Relaxed structures from a DFT study of interstitial Cu at the Ga core of the Lomer edge dislocation in GaP (F-43m)

They can include metastable forms and reference structures, such as a clean host or a free molecule. Learned potentials proposed many of the starting structures, and made any amorphous part.

The defect in the dipole's cell (CuGa280P280, charge +2, net moment 1 μB), relaxed in r2SCAN:
561
Lattice="19.1433 -19.3605 -1.9294 19.1434 19.3605 1.9258 0 0 15.4207" pbc="T T T"
Ga 19.16 -17.301 0
P 17.359 -15.867 0
P 21.176 -15.917 0.002
Ga 19.651 -11.77 0
Ga 23.49 -11.805 0.004
Ga 15.904 -11.67 -0.002
Ga 12.142 -11.506 -0.003
P 25.49 -10.462 0.006
P 21.59 -10.391 0.001
P 10.204 -10.251 -0.004
P 14.073 -10.259 -0.004
P 17.814 -10.334 -0.002
Ga 8.287 -6.413 -0.011
Ga 12.118 -6.417 -0.013
Ga 15.867 -6.302 -0.008
Ga 19.603 -6.23 0
Ga 23.457 -6.213 0.004
Ga 27.383 -6.132 0.004
Ga 31.32 -6.132 0.003
P 10.204 -5.161 -0.028
P 6.474 -4.993 -0.019
P 13.941 -5.008 -0.016
P 17.664 -4.849 0.001
P 21.474 -4.832 0.001
P 25.36 -4.776 0.002
P 33.341 -4.776 0.001
P 29.351 -4.662 0.002
Ga 8.985 -1.153 -0.035
Ga 11.404 -1.142 -0.02
Ga 5.298 -0.782 0.001
Ga 15.107 -0.777 -0.008
Ga 1.45 -0.715 0.002
Ga 18.962 -0.717 -0.003
Ga 22.841 -0.673 -0.001
Ga 35.858 -0.672 -0.001
Ga 26.787 -0.578 -0.001
Ga 31.913 -0.577 -0.001
P 18.781 -18.646 1.928
Ga 17.577 -14.507 1.927
Ga 21.388 -14.55 1.929
P 23.401 -13.203 1.931
P 19.536 -13.137 1.927
P 15.831 -12.993 1.925
Ga 10.203 -8.962 1.921
Ga 14.064 -8.967 1.921
Ga 17.819 -8.993 1.922
Ga 21.601 -9.002 1.926
Ga 25.488 -9.032 1.934
P 8.271 -7.695 1.92
P 12.137 -7.698 1.917
P 15.938 -7.618 1.918
P 19.692 -7.597 1.924
P 23.533 -7.62 1.93
P 27.419 -7.572 1.932
Ga 10.203 -3.914 1.909
Ga 6.554 -3.711 1.926
Ga 13.854 -3.714 1.921
Ga 17.479 -3.488 1.921
Ga 21.296 -3.458 1.927
Ga 25.23 -3.377 1.928
Ga 33.472 -3.377 1.928
Ga 29.352 -3.229 1.929
P 8.467 -2.437 1.877
P 11.943 -2.438 1.879
P 4.909 -2.12 1.929
P 15.5 -2.123 1.914
P 19.29 -2.065 1.925
P 23.149 -2.035 1.927
P 35.55 -2.034 1.927
P 27.155 -1.93 1.927
P 31.546 -1.93 1.927
Ga 7.86 1.849 1.925
Ga 12.536 1.856 1.918
Ga 3.876 2.019 1.929
Ga 16.532 2.023 1.923
Ga 20.394 2.061 1.925
Ga 24.177 2.119 1.926
Ga 34.521 2.118 1.925
Ga 27.7 2.575 1.925
Ga 30.999 2.575 1.925
P 10.202 2.994 1.941
P 5.987 3.332 1.936
P 14.419 3.332 1.931
P 18.377 3.445 1.926
P 22.195 3.495 1.926
P 25.757 3.773 1.925
P 32.94 3.773 1.925
P 29.349 4.122 1.924
Ga 8.267 7.416 1.941
Ga 12.143 7.419 1.936
Ga 16.066 7.56 1.929
Ga 19.905 7.595 1.926
Ga 23.65 7.694 1.925
Ga 27.41 7.855 1.924
P 10.205 8.878 1.936
P 14.064 8.899 1.932
P 17.966 8.974 1.928
P 21.741 9.033 1.925
P 25.48 9.105 1.924
Ga 16.1 13.146 1.93
Ga 19.958 13.139 1.928
Ga 23.691 13.07 1.919
P 18.082 14.53 1.929
P 21.895 14.522 1.928
P 14.072 -10.257 3.849
P 17.812 -10.332 3.849
P 10.204 -10.249 3.849
Ga 12.119 -6.421 3.848
Ga 15.875 -6.31 3.848
Ga 19.605 -6.232 3.848
P 13.949 -5.019 3.845
P 17.667 -4.851 3.841
Ga 8.881 -1.279 3.848
Ga 15.109 -0.793 3.841
P 12.964 0.52 3.844
P 16.898 0.672 3.849
Ga 25.488 10.397 3.849
P 23.619 11.753 3.847
Ga 19.157 -17.302 3.856
P 17.357 -15.866 3.854
P 21.172 -15.917 3.855
Ga 19.649 -11.768 3.852
Ga 23.485 -11.802 3.855
Ga 15.903 -11.669 3.851
Ga 12.142 -11.505 3.851
P 25.491 -10.466 3.863
P 21.588 -10.389 3.853
Ga 8.289 -6.417 3.852
Ga 23.458 -6.215 3.855
Ga 27.383 -6.132 3.858
Ga 31.32 -6.132 3.858
P 10.205 -5.161 3.851
P 6.465 -5.009 3.855
P 21.475 -4.833 3.852
P 25.36 -4.776 3.855
P 33.342 -4.775 3.856
P 29.351 -4.662 3.856
Ga 11.524 -1.283 3.851
Ga 5.303 -0.793 3.858
Ga 1.457 -0.716 3.858
Ga 18.959 -0.718 3.852
Ga 22.84 -0.673 3.854
Ga 35.862 -0.672 3.854
Ga 26.787 -0.578 3.854
Ga 31.915 -0.577 3.854
P 7.443 0.523 3.859
P 3.514 0.674 3.858
P 20.775 0.714 3.852
P 24.66 0.785 3.853
P 34.04 0.786 3.853
P 28.23 1.295 3.853
P 30.47 1.295 3.853
Ga 10.207 4.46 3.875
Ga 6.146 4.719 3.863
Ga 14.265 4.726 3.852
Ga 18.168 4.815 3.852
Ga 21.979 4.856 3.853
Ga 25.659 5.094 3.852
Ga 33.038 5.094 3.851
Ga 29.348 5.367 3.852
P 8.245 5.964 3.87
P 12.166 5.966 3.865
P 16.155 6.161 3.855
P 20.02 6.227 3.853
P 23.723 6.371 3.852
P 27.417 6.575 3.851
P 31.28 6.574 3.85
Ga 10.207 10.32 3.865
Ga 14.068 10.329 3.862
Ga 17.959 10.365 3.855
Ga 21.739 10.375 3.85
P 16.022 11.741 3.859
P 12.138 11.789 3.861
P 19.867 11.773 3.854
Ga 18.261 15.905 3.856
Ga 22.078 15.875 3.855
P 20.265 17.297 3.856
P 15.528 -2.153 5.746
P 18.769 -18.648 5.782
Ga 17.571 -14.506 5.781
Ga 21.376 -14.549 5.782
P 23.386 -13.195 5.78
P 19.528 -13.133 5.78
P 15.828 -12.99 5.779
Ga 10.203 -8.965 5.779
Ga 14.067 -8.971 5.777
Ga 17.823 -8.997 5.778
Ga 21.6 -9.002 5.78
Ga 25.484 -9.028 5.786
P 8.27 -7.7 5.78
P 12.139 -7.704 5.776
P 15.943 -7.623 5.774
P 19.692 -7.596 5.777
P 23.532 -7.618 5.783
P 27.417 -7.57 5.786
Ga 10.205 -3.914 5.793
Ga 6.559 -3.705 5.782
Ga 13.857 -3.719 5.771
Ga 17.5 -3.508 5.767
Ga 21.304 -3.461 5.779
Ga 25.234 -3.378 5.782
Ga 33.472 -3.377 5.783
Ga 29.353 -3.229 5.783
P 8.475 -2.428 5.826
P 11.947 -2.441 5.822
P 4.907 -2.12 5.787
P 19.301 -2.072 5.775
P 23.155 -2.037 5.78
P 35.549 -2.035 5.781
P 27.157 -1.931 5.781
P 31.546 -1.93 5.782
Ga 7.843 1.833 5.804
Ga 12.562 1.855 5.771
Ga 3.87 2.016 5.79
Ga 16.549 2.015 5.778
Ga 20.402 2.059 5.78
Ga 24.181 2.118 5.781
Ga 34.52 2.118 5.78
Ga 27.701 2.575 5.78
Ga 30.999 2.575 5.78
P 10.208 2.966 5.802
P 5.981 3.33 5.787
P 14.436 3.33 5.775
P 18.385 3.444 5.779
P 22.2 3.496 5.78
P 25.759 3.774 5.779
P 32.94 3.774 5.779
P 29.349 4.122 5.779
Ga 8.267 7.406 5.801
Ga 12.137 7.401 5.8
Ga 16.069 7.564 5.779
Ga 19.908 7.598 5.778
Ga 23.651 7.695 5.778
Ga 27.41 7.856 5.777
P 10.204 8.87 5.796
P 14.059 8.891 5.792
P 17.969 8.976 5.781
P 21.744 9.036 5.778
P 25.481 9.107 5.777
Ga 16.101 13.147 5.785
Ga 19.957 13.138 5.783
Ga 23.682 13.058 5.781
P 18.083 14.531 5.784
P 21.895 14.523 5.783
P 13.096 0.449 7.632
Ga 19.134 -17.302 7.711
P 17.341 -15.864 7.709
P 21.131 -15.909 7.711
Ga 19.648 -11.769 7.709
Ga 23.482 -11.803 7.711
Ga 15.903 -11.67 7.707
Ga 12.142 -11.506 7.707
P 25.484 -10.459 7.714
P 21.586 -10.388 7.709
P 10.204 -10.251 7.707
P 14.073 -10.258 7.706
P 17.813 -10.332 7.707
Ga 8.286 -6.42 7.712
Ga 12.123 -6.427 7.707
Ga 15.88 -6.315 7.702
Ga 19.609 -6.234 7.705
Ga 23.459 -6.215 7.71
Ga 27.383 -6.132 7.712
Ga 31.32 -6.131 7.712
P 10.207 -5.175 7.719
P 6.468 -5.004 7.715
P 13.953 -5.027 7.698
P 17.672 -4.855 7.698
P 21.478 -4.834 7.708
P 25.361 -4.776 7.71
P 33.341 -4.775 7.711
P 29.351 -4.661 7.711
Ga 11.423 -1.156 7.738
Ga 8.992 -1.132 7.737
Ga 5.291 -0.784 7.716
Ga 15.184 -0.838 7.669
Ga 1.445 -0.716 7.713
Ga 18.988 -0.726 7.704
Ga 22.853 -0.676 7.708
Ga 35.856 -0.672 7.709
Ga 26.791 -0.579 7.709
Ga 31.913 -0.577 7.709
P 7.381 0.525 7.728
P 3.49 0.669 7.713
P 16.942 0.66 7.698
P 20.797 0.711 7.705
P 24.67 0.785 7.708
P 34.034 0.785 7.707
P 28.231 1.295 7.707
P 30.47 1.296 7.707
Ga 10.181 4.404 7.738
Ga 6.121 4.721 7.713
Ga 14.277 4.736 7.682
Ga 18.177 4.816 7.703
Ga 21.984 4.856 7.707
Ga 25.661 5.095 7.706
Ga 33.036 5.094 7.706
Ga 29.348 5.368 7.706
P 8.236 5.948 7.734
P 12.154 5.934 7.736
P 16.164 6.168 7.705
P 20.026 6.23 7.706
P 23.726 6.372 7.706
P 27.418 6.577 7.705
P 31.279 6.576 7.705
Ga 10.206 10.322 7.719
Ga 14.068 10.331 7.715
Ga 17.957 10.363 7.711
Ga 21.735 10.372 7.709
Ga 25.486 10.394 7.707
P 16.023 11.742 7.713
P 23.615 11.748 7.709
P 12.138 11.79 7.715
P 19.866 11.772 7.71
Ga 18.261 15.904 7.711
Ga 22.077 15.874 7.711
P 20.264 17.296 7.71
P 18.763 -18.647 9.639
Ga 17.569 -14.507 9.637
Ga 21.37 -14.547 9.641
P 23.375 -13.189 9.646
P 19.524 -13.132 9.639
P 15.827 -12.99 9.636
Ga 10.204 -8.965 9.635
Ga 14.07 -8.972 9.635
Ga 17.823 -8.996 9.635
Ga 21.6 -9.002 9.638
Ga 25.484 -9.026 9.642
P 8.269 -7.703 9.638
P 12.142 -7.707 9.635
P 15.943 -7.622 9.633
P 19.692 -7.595 9.636
P 23.531 -7.617 9.639
P 27.417 -7.569 9.641
Ga 10.207 -3.886 9.637
Ga 6.573 -3.691 9.643
Ga 13.861 -3.734 9.63
Ga 17.509 -3.513 9.629
Ga 21.309 -3.463 9.636
Ga 25.236 -3.379 9.638
Ga 33.47 -3.376 9.638
Ga 29.353 -3.229 9.639
P 8.47 -2.411 9.633
P 11.979 -2.445 9.621
P 15.535 -2.164 9.608
P 4.901 -2.124 9.641
P 19.307 -2.073 9.634
P 23.159 -2.037 9.637
P 35.546 -2.035 9.637
P 27.159 -1.931 9.637
P 31.544 -1.93 9.637
Ga 13.068 1.682 9.585
Ga 3.811 2.019 9.643
Ga 16.64 2.006 9.629
Ga 20.432 2.056 9.635
Ga 24.192 2.117 9.636
Ga 34.511 2.118 9.635
Ga 27.704 2.575 9.635
Ga 30.997 2.575 9.635
P 5.866 3.362 9.645
P 14.582 3.395 9.634
P 18.437 3.456 9.635
P 22.218 3.499 9.636
P 25.765 3.776 9.635
P 32.935 3.775 9.634
P 29.35 4.124 9.634
Ga 8.257 7.418 9.65
Ga 12.138 7.408 9.649
Ga 16.064 7.562 9.638
Ga 19.905 7.595 9.636
Ga 23.65 7.694 9.635
Ga 27.41 7.855 9.634
P 10.202 8.873 9.646
P 14.059 8.895 9.642
P 17.965 8.973 9.638
P 21.741 9.032 9.636
P 25.48 9.105 9.634
Ga 16.101 13.148 9.64
Ga 19.957 13.138 9.638
Ga 23.686 13.063 9.637
P 18.082 14.531 9.639
P 21.895 14.522 9.638
Ga 7.688 1.883 9.655
P 9.925 2.95 9.737
Cu 10.926 1.137 10.667
Ga 11.477 -1.216 11.534
Ga 8.974 -1.093 11.51
Ga 19.151 -17.302 11.566
P 17.352 -15.865 11.565
P 21.163 -15.914 11.568
Ga 19.647 -11.768 11.567
Ga 23.48 -11.799 11.574
Ga 15.904 -11.671 11.564
Ga 12.142 -11.507 11.563
P 21.584 -10.385 11.569
P 25.478 -10.45 11.576
P 10.204 -10.252 11.562
P 14.074 -10.261 11.562
P 17.812 -10.331 11.565
Ga 8.289 -6.412 11.561
Ga 12.121 -6.419 11.56
Ga 15.88 -6.314 11.563
Ga 19.608 -6.233 11.564
Ga 23.459 -6.215 11.567
Ga 27.383 -6.131 11.568
Ga 31.32 -6.131 11.567
P 10.208 -5.161 11.56
P 6.464 -5.008 11.561
P 13.957 -5.026 11.56
P 17.671 -4.852 11.563
P 21.478 -4.834 11.565
P 25.361 -4.776 11.566
P 33.341 -4.775 11.566
P 29.351 -4.661 11.567
Ga 15.22 -0.877 11.557
Ga 5.267 -0.791 11.576
Ga 1.437 -0.717 11.569
Ga 18.987 -0.727 11.564
Ga 22.852 -0.676 11.565
Ga 35.852 -0.673 11.565
Ga 26.791 -0.579 11.565
Ga 31.911 -0.578 11.565
P 7.339 0.534 11.572
P 13.098 0.502 11.614
P 3.476 0.67 11.571
P 16.934 0.667 11.566
P 20.794 0.712 11.565
P 24.668 0.785 11.565
P 34.032 0.785 11.564
P 28.23 1.295 11.563
P 30.469 1.295 11.563
Ga 10.118 4.473 11.607
Ga 6.107 4.73 11.579
Ga 14.262 4.738 11.591
Ga 18.173 4.816 11.567
Ga 21.981 4.855 11.564
Ga 25.66 5.095 11.563
Ga 33.035 5.094 11.562
Ga 29.347 5.368 11.562
P 12.138 5.944 11.566
P 8.2 5.993 11.591
P 16.156 6.166 11.568
P 20.023 6.23 11.565
P 23.724 6.371 11.563
P 27.416 6.576 11.562
P 31.278 6.575 11.561
Ga 10.205 10.324 11.572
Ga 14.068 10.332 11.569
Ga 17.956 10.363 11.566
Ga 21.735 10.372 11.563
Ga 25.485 10.393 11.563
P 16.022 11.743 11.567
P 23.615 11.747 11.563
P 12.137 11.791 11.569
P 19.865 11.771 11.565
Ga 18.259 15.905 11.566
Ga 22.076 15.877 11.566
P 20.258 17.295 11.566
P 8.475 -2.377 13.444
P 18.774 -18.646 13.494
Ga 17.576 -14.507 13.493
Ga 21.385 -14.549 13.495
P 23.397 -13.2 13.498
P 19.533 -13.136 13.494
P 15.831 -12.992 13.492
Ga 10.204 -8.964 13.489
Ga 14.068 -8.971 13.489
Ga 17.822 -8.995 13.493
Ga 21.599 -9 13.497
Ga 25.482 -9.023 13.503
P 8.27 -7.702 13.486
P 12.141 -7.706 13.485
P 15.942 -7.622 13.491
P 19.691 -7.594 13.494
P 23.53 -7.615 13.498
P 27.417 -7.568 13.497
Ga 10.195 -3.871 13.473
Ga 6.584 -3.676 13.47
Ga 13.838 -3.703 13.472
Ga 17.498 -3.505 13.494
Ga 21.304 -3.461 13.493
Ga 25.234 -3.379 13.494
Ga 33.47 -3.377 13.494
Ga 29.352 -3.229 13.494
P 11.948 -2.407 13.485
P 15.524 -2.151 13.51
P 4.899 -2.125 13.501
P 19.3 -2.071 13.494
P 23.155 -2.037 13.493
P 35.546 -2.035 13.493
P 27.157 -1.931 13.493
P 31.544 -1.931 13.493
Ga 7.811 1.842 13.501
Ga 12.564 1.885 13.52
Ga 3.856 2.017 13.497
Ga 16.548 2.016 13.495
Ga 20.402 2.059 13.491
Ga 24.18 2.118 13.492
Ga 34.517 2.118 13.491
Ga 27.7 2.575 13.49
Ga 30.998 2.575 13.491
P 10.187 2.982 13.508
P 5.96 3.341 13.502
P 14.442 3.343 13.5
P 18.385 3.445 13.491
P 22.199 3.496 13.492
P 25.758 3.774 13.49
P 32.938 3.774 13.49
P 29.348 4.122 13.49
Ga 8.249 7.434 13.513
Ga 12.135 7.41 13.494
Ga 16.065 7.563 13.497
Ga 19.906 7.597 13.493
Ga 23.648 7.693 13.491
Ga 27.409 7.854 13.49
P 10.201 8.878 13.5
P 14.059 8.896 13.494
P 17.966 8.975 13.495
P 21.742 9.034 13.492
P 25.479 9.102 13.49
Ga 16.101 13.148 13.495
Ga 19.957 13.139 13.493
Ga 23.684 13.063 13.49
P 18.081 14.531 13.494
P 21.893 14.523 13.493
P 7.402 0.526 15.429
P 12.996 0.53 15.418
P 3.5 0.672 15.425
P 16.907 0.672 15.419
P 20.778 0.714 15.419
P 24.661 0.786 15.42
P 34.037 0.786 15.419
P 28.229 1.295 15.418
P 30.469 1.295 15.418
Ga 10.201 4.466 15.439
Ga 6.141 4.722 15.431
Ga 14.263 4.73 15.431
Ga 18.166 4.814 15.42
Ga 21.978 4.855 15.42
Ga 25.658 5.094 15.418
Ga 33.038 5.093 15.418
Ga 29.348 5.367 15.418
P 8.239 5.971 15.431
P 12.163 5.969 15.427
P 16.154 6.162 15.423
P 20.019 6.227 15.419
P 23.722 6.37 15.419
P 27.416 6.574 15.417
P 31.28 6.574 15.417
Ga 10.206 10.325 15.428
Ga 14.068 10.331 15.423
Ga 17.957 10.364 15.422
Ga 21.735 10.373 15.42
Ga 25.485 10.394 15.416
P 16.022 11.743 15.422
P 23.616 11.748 15.417
P 12.138 11.792 15.425
P 19.866 11.772 15.421
Ga 18.258 15.904 15.422
Ga 22.075 15.875 15.423
P 20.258 17.294 15.422
